beta1-Cu3Al [Fm-3m], +2% uniaxial strain along [001], other dimensions held; DFT-r2SCAN (remark: without LO-TO splitting); highest zone-center phonon: 291 cm⁻¹
triclinic ICl3 [P-1, No. 2], external pressure of 6 GPa; PBEsol+D3; lowest optical phonon at the zone centre (negative if imaginary): 65.16 cm⁻¹
monoclinic FrK2I2Br [Cm, No. 8], in the FrRb2I2Br lattice; r2SCAN0; computed band gap: 5.45 eV
AgSn2 [Fm-3m]; HSEsol; lowest optical phonon at the zone centre (negative if imaginary): 94.45 cm⁻¹
orthorhombic ZrIrPtNi [Pmmm, No. 47]; DFT-PBEsol; formation energy: -0.76 eV per atom
orthorhombic Y4S3O4 [Amm2, No. 38]; DFT-PBEsol; lowest optical phonon at the zone centre (negative if imaginary): 89.29 cm⁻¹; mean electronic relative permittivity: 6.409; long-wavelength refractive index (mean over directions): 2.532
tetragonal WTaMoRu [P4mm, No. 99], in the TiTaMoRu lattice; DFT-PBEsol; computed band gap: 0.00 eV
hexagonal Cu2AsTe [P-6m2, No. 187]; DFT-PBEsol (remark: without LO-TO splitting); highest zone-center phonon: 223 cm⁻¹
tetragonal Hf3RuGa2 [P4/mmm, No. 123]; DFT-r2SCAN; density of states within about 0.2 eV of the Fermi level: 0.658 states/eV per atom; Drude plasma energy (mean over directions): 3.885 eV; Drude plasma energy (in the basal plane): 4.052 eV; Drude plasma energy (along c): 3.526 eV; resistivity times mean free path, ρλ (mean over directions): 14.08 10⁻¹⁶ Ω m²; resistivity times mean free path, ρλ (in the basal plane): 12.89 10⁻¹⁶ Ω m²
rhombohedral InAlPSb [R3m, No. 160]; SevenNet-0 (machine-learned potential) (remark: without LO-TO splitting); highest zone-center phonon: 402 cm⁻¹
GaAl5SbAs5 [P3m1], -4.5% biaxial strain in the (0001) plane; DFT-PBEsol; lowest optical phonon at the zone centre (negative if imaginary): 33.07 cm⁻¹
tetragonal GaAl5P6 [P-4m2, No. 115], external pressure of 4 GPa; DFT-HSE06; computed band gap: 2.20 eV
Mg2CdZn2Se5 [R3m], +1% biaxial strain in the (0001) plane; DFT-r2SCAN; lowest optical phonon at the zone centre (negative if imaginary): 32.16 cm⁻¹; mean electronic relative permittivity: 5.506; long-wavelength refractive index (mean over directions): 2.346
tetragonal RbBaSb [P4/nmm, No. 129]; DD-r2SCANH; computed band gap: 1.99 eV
ScTiN [P-6m2], on the lattice of ScZrN; MS1; density of states within about 0.2 eV of the Fermi level: 0.535 states/eV per atom
trigonal Ni2Cd3 [P-3m1, No. 164]; RPA@r2SCAN; formation energy: 0.04 eV per atom